1. tetragonal LiIn2SbS2 (I-4m2, tetragonal), on the lattice of LiIn2AsS2: LDA calculated band gap 0.00 eV
2. tetragonal Y4Sn2N (yttrium tin nitride) (I4/mmm, tetragonal): PET-OMAD-S (machine-learned potential) bulk modulus 78 GPa
3. orthorhombic FePdNi2B2 (iron palladium nickel boride) (Fmm2, orthorhombic): r2SCAN (remark: not the ground state) calculated band gap 0.00 eV
4. orthorhombic Hf3Ni6Zn2Ga intermetallic (Immm, orthorhombic): HSEsol density of states within about 0.4 eV of the Fermi level 0.477 states/eV per atom
5. trigonal ordered In0.375Ga0.625Se0.625S0.375 (P3m1, trigonal), +1.5% biaxial strain in the (0001) plane, other dimensions held: r²SCAN+D3(BJ) mean distance to the nearest neighbour 2.490 Å, shortest distance from Se to its first shell of neighbours 2.485 Å, longest distance from Se to its first shell of neighbours 2.604 Å
6. trigonal CoCuW2P4 (cobalt copper tungsten phosphide) (P-3m1, trigonal): r2SCAN calculated band gap 0.00 eV
7. tetragonal Ca2Sc2Si2O (I4/mmm, tetragonal): PBEsol (remark: without LO-TO splitting) highest zone-center phonon frequency 472 cm⁻¹
8. monoclinic AgBa2Br5 (silver barium bromide) (C2/c, monoclinic): PET-OMat-S (machine-learned potential) (remark: without LO-TO splitting) highest zone-center phonon frequency 125 cm⁻¹